DFT results

r2SCAN+rVV10 shifted to the HSE06 gap gives C11H13Br2N3Ni (space group P-1) a n(0) of 1.76, an ε∞ of 3.10, a n at 589 nm of 1.79, a zero-frequency electronic birefringence Δn(0) of 0.157, a birefringence at 589 nm of 0.165 and an Abbe number (νd) of 32.
HSE06 gives DyYCu2O2Se2 (space group No. 99) (remark: 4f levels left out) a calculated electronic band gap of 2.42 eV.
r²SCAN gives V3Rh2 (space group I4/mmm) a net magnetization of 0.00 μ_B/atom.
r2SCAN + spin-orbit coupling gives Cs3TiOF5 (space group No. 107) a valence-band spin splitting Δv of 17 meV and a SOC-induced conduction-band spin splitting of 0.00 meV.
r²SCAN predicts that SrNdCuSe2S (space group No. 63) has a volume per atom of 24.5 Å³/atom.
r²SCAN gives Ni4Zn3Sn (space group No. 139) a worst-axis ρ0λ of 9.05 ×10⁻¹⁶ Ω m².
r²SCAN predicts that CaMg3In9 (space group C2/m) has a mean atoms-in-molecules (AIM) charge on Ca of 1.40 e, a mean atoms-in-molecules (AIM) charge on Mg of 1.45 e and a mean atoms-in-molecules (AIM) charge on In of -0.64 e.
r2SCAN+rVV10 gives CH3NH3InI3 (space group No. 6) a reflectivity for light of wavelength 450 nm of 15 %, a reflectivity for light of wavelength 550 nm of 12 %, a reflectivity for light of wavelength 633 nm of 11 % and a reflectivity for light of wavelength 650 nm of 10 %.
r2SCAN+rVV10 gives AuSn2SeS3 (space group No. 166) a ratio of bulk modulus to shear modulus of 3.09, a longitudinal sound velocity vL of 3.45 km s⁻¹, a speed of sound (transverse waves) of 1.64 km s⁻¹, a Debye velocity of 1.85 km s⁻¹, a θ_Debye of 188 K and a theoretical minimum κL of 0.44 W/(m·K).
r²SCAN gives KSr3BiO6 (space group R-3c) an in-plane (ab) hole effective mass of 4.1 m_0 and a hole effective mass along the c axis of 5.0 m_0.
r2SCAN+rVV10 gives CsAlSi (space group No. 129) a plasma energy of 2.06 eV, an rms band velocity at the Fermi level of 5.20 ×10⁵ m/s, a λ × ρ0 of 67.4 ×10⁻¹⁶ Ω m², a minimum plasma energy ħω_p of 0.35 eV, a largest principal plasma frequency of 2.51 eV and a figure of merit ρλ along the optimal transport axis of 45.6 ×10⁻¹⁶ Ω m².
r2SCAN+U+rVV10 predicts that Tl2SnVBr6 (space group No. 14) has an electric field gradient Vzz at Tl of -3.99 ×10²¹ V/m², a (Vxx − Vyy)/Vzz at the Tl site of 0.07, an electric field gradient Vzz at Sn of -1.32 ×10²¹ V/m², a (Vxx − Vyy)/Vzz at the Sn site of 0.69, an electric field gradient Vzz at V of 0.175 ×10²¹ V/m² and a (Vxx − Vyy)/Vzz at the V site of 0.83.